Task: estimate the r²SCAN result for W substituting for Al at the Σ3 (111)[1-10] symmetric tilt grain boundary in RuAl with the CsCl structure (substituting on the most open Al site, one solute atom per 0.62 nm²) (remark: not checked against measurements).
Answer: solute binding energy relative to a substitutional site in bulk RuAl, negative if bound 1.00 eV

Q: What does r²SCAN give for substitutional P on Ru sites at the RuAl(110)/TiN(111) interface (Ti-terminated TiN) (substituting for Ru 0.8 Å from the interface plane, one solute atom per 1.64 nm², matched at 13:21 surface cells, rotated by 11.3°, TiN strained by 1.7% and -1.2%) (remark: not checked against measurements; an idealized interface, with no sites tried inside the TiN; a lower, rearranged form isn't counted)?
A: The solute binding energy relative to a substitutional site in bulk RuAl, negative if bound is -0.55 eV.